{"compound": "vanadium disilicide", "space_group": "No. 180", "system": "0.2 at% Si above stoichiometry", "method": "RPBE + transition-state theory with r2SCAN vibrations", "remark": "the same calculation in r2SCAN missed its lab check on diffusion in compounds; leaves out a mechanism that could be faster; a lower path may exist", "Arrhenius activation energy at 300 °C of the net-transport (not tracer) diffusivity of whole formula units (along c) [eV]": 4.24, "log10 of the net-transport (not tracer) diffusivity of whole formula units in cm²/s at 100 °C (along c)": -60.2, "log10 of the net-transport (not tracer) diffusivity of whole formula units in cm²/s at 300 °C (along c)": -40.3, "log10 of the net-transport (not tracer) diffusivity of whole formula units in cm²/s at 400 °C (along c)": -34.7}
{"compound": "PdSi", "space_group": "Pnma", "system": "0.2 at.% excess Si", "method": "r2SCAN + transition-state theory with r2SCAN vibrations", "remark": "this method missed its lab check on diffusion in compounds; a lower path may exist", "Arrhenius activation energy at 300 °C of the net-transport (not tracer) diffusivity of whole formula units (along b) [eV]": 1.65, "log10 of the net-transport (not tracer) diffusivity of whole formula units in cm²/s at 100 °C (along b)": -27.0, "log10 of the net-transport (not tracer) diffusivity of whole formula units in cm²/s at 300 °C (along b)": -19.2, "log10 of the net-transport (not tracer) diffusivity of whole formula units in cm²/s at 400 °C (along b)": -17.0, "prefactor of the net-transport (not tracer) diffusivity of whole formula units (along b) [cm²/s]": 2e-05, "activation volume of the net-transport (not tracer) diffusivity of whole formula units (along b) [atomic volumes]": 0.48}